DFT results

crystal; space group; system; functional; remark; ω_max(Γ) [cm^-1]
FeCoF4; No. 65; ε_[010] = -0.8%, uniaxial; DFT (PBE); "doubtful; without LO-TO splitting"; 441
FeAs2; Pnnm; -; PET-OMat-S (machine-learned potential); without LO-TO splitting; 310